MoP [P-6m2], dilute V impurity by r2SCAN meta-GGA (remark: it replaces Mo) -> heat of solution at saturation 0.09 eV, change of volume -2.1 Å³ per solute atom
3C-SiC [F-43m], Ru on Si's site by r2SCAN with HSE06 band edges -> unpaired electrons (charge +2) 2, unpaired electrons (charge +1) 1, unpaired electrons (charge 0) 0.00
PSe [P2_1/c], (100) surface, Se-terminated, with PSe beneath, from the bulk band edges by HSE06 hybrid DFT -> electron affinity 3.05 eV
LaSiBO5 stillwellite [P3_1], boron-site beryllium (Be(B)), defect formation energy minimized over growth conditions by r2SCAN with HSE06 band edges -> formation energy with Fermi level in mid gap -1.00 eV
chalcopyrite ZnSiP2 [I-42d], silicon interstitial (Si(i)) by r2SCAN with HSE06 band edges -> unpaired electrons (charge +2) 0.00, unpaired electrons (charge 0) 0.00, unpaired electrons (charge -1) 1
BaAg2SnSeS3 [P1], F on S's site, site 1a at 0.56 0.65 0.48 by r2SCAN+rVV10 with HSE06 band edges -> transition level above valence band (+1/-1) 0.25 eV, transition level below conduction band (+1/-1) 0.96 eV
Mg3VO4 [P2/c], (10-1) surface, Mg3VO4-terminated, with Mg3VO4 beneath, from the bulk band edges by r2SCAN+U -> ionization potential 2.50 eV
IrV3O9 [C2/c], iridium-site cobalt (Co(Ir)), defect formation energy minimized over growth conditions by r2SCAN with HSE06 band edges -> formation energy with Fermi level in mid gap 0.20 eV
ZrRhSb [F-43m], antimony monovacancy (V(Sb)) by HSE06 hybrid DFT -> transition level above valence band (-2/-3) 1.36 eV, transition level below conduction band (-2/-3) 0.18 eV
LiSbF6 [R-3], (10-14) surface, F-terminated, with F beneath, from the bulk band edges by HSE06 hybrid DFT -> electron affinity 4.65 eV
CaIrIn4 [Pmma], (100) surface, ending in In over In and CaIrIn by r2SCAN meta-GGA -> work function 4.31 eV
GaAlTe3 [Cc], (010) surface, AlTe2-terminated, with Te beneath, from the bulk band edges by r2SCAN+rVV10 -> ionization potential 5.11 eV
UCuGa [P6_3/mmc], (11-20) surface, UCuGa-terminated, with UCuGa beneath by r2SCAN meta-GGA -> surface energy 1.50 J/m²
BaZrO3 [I4/mcm], (110) surface, BaO-terminated, with ZrO2 beneath, from the bulk band edges by HSE06 hybrid DFT -> electron affinity -0.05 eV
BiScO4 [Cmmm], O vacancy, site 4g at 0.31 0 0 by HSE06 hybrid DFT (remark: further charges may be stable) -> transition level above valence band (+2/+1) 1.24 eV, transition level below conduction band (+2/+1) 0.51 eV, transition level above valence band (+1/0) 1.27 eV, transition level below conduction band (+1/0) 0.48 eV
Cu2Cd0.4Zn0.6GeTe4 [I-42m], random mixed crystal by HSE06 hybrid DFT -> computed band gap with spin-orbit coupling 0.35 eV, computed least direct gap 0.61 eV, computed gap bowing 0.04 eV